First-principles data

Q: What does r2SCAN give for the Mg5CuO6 (021) surface (C2/m, No. 12) (outermost layer half a plane of O, subsurface half a plane of Cu, half a plane of O and Mg)?
A: The mean in-plane tensile surface stress is 1.1 N/m.

Q: What does r2SCAN give for the AlPd3Ca2 (01-12) surface (R-3m, No. 166) (outermost layer half a plane of PdAl, subsurface Ca)?
A: The mean in-plane tensile surface stress is 1.5 N/m.

Q: What does r2SCAN give for the layered perovskite Ti3La2Li2O10 (101) surface (outermost layer half a plane of O, subsurface La)?
A: The mean in-plane tensile surface stress is 1.0 N/m.

Q: What does r2SCAN give for the L10 PdFe (101) surface (outermost layer PdFe, subsurface PdFe)?
A: The mean in-plane tensile surface stress is 1.1 N/m.

Q: What does r2SCAN give for the CrPrB4 (010) surface (Pbam, No. 55) (outermost layer 2 B, subsurface Pr)?
A: The mean in-plane tensile surface stress is 0.9 N/m.

Task: estimate the r2SCAN result for the (10-11) surface of Ti2AlN (P63/mmc) (ending in half a plane of N over Al).
Answer: mean in-plane tensile surface stress 1.0 N/m

Q: What does r2SCAN+rVV10 give for the Zn2HgMg2Se5 (001) surface (I-4m2, No. 119) (outermost layer half a plane of Hg, subsurface Se)?
A: The mean in-plane tensile surface stress is 0.2 N/m.

Q: What does r2SCAN+rVV10 give for the wurtzite CuI (11-20) surface (P63mc, No. 186) (outermost layer CuI, subsurface CuI)?
A: The mean in-plane tensile surface stress is 0.1 N/m.

Q: What does r2SCAN give for the Rh9Y4Ge5 (0001) surface (R-3m, No. 166) (outermost layer half a plane of Ge, subsurface Y)?
A: The mean in-plane tensile surface stress is 2.6 N/m.

Task: estimate the r2SCAN result for the Ru2TbGe2 (103) surface (I4/mmm, No. 139) (outermost layer Ru, subsurface Ge).
Answer: mean in-plane tensile surface stress 0.9 N/m

Task: estimate the r2SCAN result for the (100) surface of MgGaN (P4/nmm) (ending in half a plane of MgGaN over MgGaN).
Answer: mean in-plane tensile surface stress 0.5 N/m

Q: What does r2SCAN give for the AlMn4Zr (110) surface (F-43m, No. 216) (outermost layer half a plane of Mn, subsurface ZrMn2Al)?
A: The mean in-plane tensile surface stress is 0.1 N/m.

Q: What does r2SCAN give for the InNi2La2 (110) surface (Pbam, No. 55) (outermost layer In, subsurface Ni)?
A: The mean in-plane tensile surface stress is 1.0 N/m.

Task: estimate the r2SCAN result for the Cu4TlSe3 (001) surface (P4/mmm, No. 123) (outermost layer half a plane of Tl, subsurface Se).
Answer: mean in-plane tensile surface stress 0.0 N/m

Task: estimate the r2SCAN result for the NiMn3 (0001) surface (P63/mmc, No. 194) (outermost layer NiMn3, subsurface NiMn3).
Answer: mean in-plane tensile surface stress 0.9 N/m

Task: estimate the r2SCAN result for the Sc2Ba3O6 (001) surface (I4/mmm, No. 139) (outermost layer O, subsurface Ba).
Answer: mean in-plane tensile surface stress 1.2 N/m

Q: What does r2SCAN give for the SnRh2 (210) surface (Pnma, No. 62) (outermost layer RhSn, subsurface Rh)?
A: The mean in-plane tensile surface stress is 3.2 N/m.

Q: What does r2SCAN give for the NiTaB2 (100) surface (Pnma, No. 62) (outermost layer half a plane of Ni, subsurface Ta)?
A: The mean in-plane tensile surface stress is 3.2 N/m.

Task: estimate the r2SCAN result for the Zr6MgN (12-1) surface (P-1, No. 2) (outermost layer Zr, subsurface MgZr4N).
Answer: mean in-plane tensile surface stress 1.1 N/m

Q: What does r2SCAN give for the (101) surface of Ag2ZnSnS4 (I-42m) (ending in half a plane of Zn over S)?
A: The mean in-plane tensile surface stress is -0.2 N/m.

Task: estimate the r2SCAN result for the ZnRu3V2 (101) surface (P4/mmm, No. 123) (outermost layer VRu, subsurface RuZn).
Answer: mean in-plane tensile surface stress 2.0 N/m

Q: What does r2SCAN give for the InPd2Dy2 (201) surface (P4/mbm, No. 127) (outermost layer Pd, subsurface Dy)?
A: The mean in-plane tensile surface stress is 0.9 N/m.

Task: estimate the r2SCAN result for the hexagonal close-packed Re (0001) surface (outermost layer Re, subsurface Re).
Answer: mean in-plane tensile surface stress 2.9 N/m

Q: What does r2SCAN give for the (010) surface of SrCuO2 (Cmcm) (ending in O over Sr)?
A: The mean in-plane tensile surface stress is 1.8 N/m.